{"compound": "Sr3CaSe8", "space_group": "P2", "system": "ε = +2.4% along [001], all other strain components zero", "method": "PET-MAD-S 1.6+D3(BJ) (machine-learned potential)", "strain energy per atom [meV per atom]": 2.772, "σ (uniaxial, tension positive) [GPa]": 1.288}
{"compound": "FePt2Ni", "space_group": "P4/mmm", "system": "biaxial ε∥ = +1%, (001) plane", "method": "DFT-r2SCAN", "net magnetization [Bohr magnetons per atom]": 1.3}
{"compound": "BeZnSeTe", "space_group": "Pmm2", "system": "under uniaxial strain of +3.6% in the [001] direction", "method": "DD-r²SCANH", "remark": "doubtful: the step to a band edge, which was taken from another method's bands, may not hold here", "calculated Eg [eV]": 2.6}
{"compound": "InGaAl2Sb4", "space_group": "P3m1", "method": "PET-MAD-S 1.6 (machine-learned potential)", "elastic stiffness constant C44 [GPa]": 20.74, "ν_VRH": 0.273, "theoretical Vickers hardness (Hv, empirical model) [GPa]": 3.890, "speed of sound (longitudinal, polycrystalline) [km/s]": 4.101, "transverse wave speed cT in a polycrystalline solid [km/s]": 2.291, "Debye temperature (elastic) [K]": 242.5}
{"compound": "MnFeInGa", "space_group": "Pmmm", "system": "biaxial ε∥ = -2%, (010) plane", "method": "DFT-r2SCAN", "density of states within about 0.2 eV of the Fermi energy [states/eV per atom]": 0.365, "average Fermi velocity [10⁵ m/s]": 6.520, "spin polarization near the Fermi level [%]": -7.53, "highest spin magnetic moment among all atomic sites [μ_B]": 3.630, "strain energy per atom [meV per atom]": 8.782, "mean in-plane stress (negative in compression) [GPa]": -4.694}
{"compound": "RbPtO6Br", "space_group": "P312", "method": "DFT-r2SCAN", "mean atomic volume [Å³/atom]": 16}
{"compound": "Mg2Nb2Se7", "space_group": "C2/m", "method": "SevenNet-0 (machine-learned potential)", "Voigt–Reuss–Hill shear modulus [GPa]": 12.54, "polycrystalline Young's modulus (Hill) [GPa]": 33.35, "ν_VRH": 0.330, "speed of sound (longitudinal, polycrystalline) [km/s]": 3.467, "transverse wave speed cT in a polycrystalline solid [km/s]": 1.746, "Debye temperature (elastic) [K]": 190.0}
{"compound": "InGa2TeSSe", "space_group": "Cm", "method": "rev-vdW-DF2", "effective mass of electrons [mₑ]": 0.23}
{"compound": "ZrWN2", "space_group": "P-6m2", "method": "DFT-r2SCAN", "calculated Eg [eV]": 0.0}
{"compound": "Mn2As5P3", "space_group": "P1", "method": "r²SCAN+rVV10", "ΔHf [eV atom⁻¹]": -0.1}
{"compound": "Ca2PdAgP2", "space_group": "P-6m2", "method": "vdW-DF-cx", "density of states within about 0.2 eV of the Fermi energy [states/eV per atom]": 0.363}
{"compound": "CaY2Ag2Au", "space_group": "I4mm", "method": "DFT-HSE06", "density of states within about 0.4 eV of the Fermi energy [states/eV per atom]": 0.548}
{"compound": "YbHgSn", "space_group": "P63mc", "system": "biaxial ε∥ = +2%, (0001) plane", "method": "WC", "calculated Eg [eV]": 0.0}
{"compound": "Ta5Fe", "space_group": "P4/mmm", "system": "biaxial ε∥ = -2.4%, (100) plane", "method": "DFT-r2SCAN", "lowest optical phonon frequency at Γ (imaginary shown as negative) [cm^-1]": 60.85}
{"compound": "Al4NPAs2", "space_group": "P-42m", "system": "+2% biaxial strain in the (001) plane", "method": "DFT-r2SCAN", "mean atomic volume [Å³/atom]": 19}
{"compound": "Ti2PdNi3Al2", "space_group": "P-4m2", "system": "+4.5% shear, axes [001] and [100]", "method": "SCAN+rVV10", "density of states within about 0.2 eV of the Fermi energy [states/eV per atom]": 0.690, "strain energy per atom [meV per atom]": 4.626, "shear component of the stress tensor [GPa]": 3.268}